AgIn2S4 (Fd-3m) | r2SCAN meta-GGA | Fermi-level DOS projected onto Ag 4d orbitals (per eV per Ag atom): 1.12 | Fermi-level DOS projected onto In 5s orbitals (per eV per In atom): 0.013 | Fermi-level DOS projected onto In 5p orbitals (per eV per In atom): 0.027 | Fermi-level DOS projected onto S 3p orbitals (per eV per S atom): 1.39
Fe5Co (P-3m1) | r2SCAN meta-GGA | Fermi-level DOS projected onto Fe 3d orbitals (per eV per Fe atom): 0.62 | Fermi-level DOS projected onto Co 3d orbitals (per eV per Co atom): 0.30
La5Fe3Al2 (I2_13) | r2SCAN meta-GGA | Fermi-level DOS projected onto La 5d orbitals (per eV per La atom): 0.64 | Fermi-level DOS projected onto La 4f orbitals (per eV per La atom): 0.085 | Fermi-level DOS projected onto Fe 3d orbitals (per eV per Fe atom): 0.81 | Fermi-level DOS projected onto Al 3p orbitals (per eV per Al atom): 0.38
Y5AgAu4 (P4/mmm) | r2SCAN meta-GGA | Fermi-level DOS projected onto Y 4d orbitals (per eV per Y atom): 0.65 | Fermi-level DOS projected onto Ag 4d orbitals (per eV per Ag atom): 0.051 | Fermi-level DOS projected onto Au 5d orbitals (per eV per Au atom): 0.075
Sr2Ir3PdAs4 (P-4m2) | r2SCAN meta-GGA | Fermi-level DOS projected onto Sr 4d orbitals (per eV per Sr atom): 0.27 | Fermi-level DOS projected onto Ir 5d orbitals (per eV per Ir atom): 0.51 | Fermi-level DOS projected onto Pd 4d orbitals (per eV per Pd atom): 0.36 | Fermi-level DOS projected onto As 4s orbitals (per eV per As atom): 0.023 | Fermi-level DOS projected onto As 4p orbitals (per eV per As atom): 0.31
CoIr3 (R-3m) | r2SCAN meta-GGA | Fermi-level DOS projected onto Co 3d orbitals (per eV per Co atom): 1.10 | Fermi-level DOS projected onto Ir 5d orbitals (per eV per Ir atom): 0.77
Sc2RuRh (Fm-3m) | r2SCAN meta-GGA | Fermi-level DOS projected onto Sc 3d orbitals (per eV per Sc atom): 0.39 | Fermi-level DOS projected onto Ru 4d orbitals (per eV per Ru atom): 0.34 | Fermi-level DOS projected onto Rh 4d orbitals (per eV per Rh atom): 0.20
Sc3Te2Se (C2/m) | r2SCAN meta-GGA | Fermi-level DOS projected onto Sc 3d orbitals (per eV per Sc atom): 0.71 | Fermi-level DOS projected onto Te 5s orbitals (per eV per Te atom): 0.005 | Fermi-level DOS projected onto Te 5p orbitals (per eV per Te atom): 0.042 | Fermi-level DOS projected onto Se 4p orbitals (per eV per Se atom): 0.018